| formula | space group | case | method | result |
|---|---|---|---|---|
| Hf₃ZrTaS₁₀ | P3m1 | - | rVV10 | lattice constant a 3.625 Å; lattice constant c 29.29 Å |
| SrRu₂GeP | I4mm | substitutional calcium on the strontium site (CaSr), 20% Ca substitution | r2SCAN meta-GGA | lattice constant a 4.165 Å; lattice constant c 10.44 Å; mean distance from the doped site to its 22 nearest neighbours 3.499 Å; change in volume per atom -1.926 % |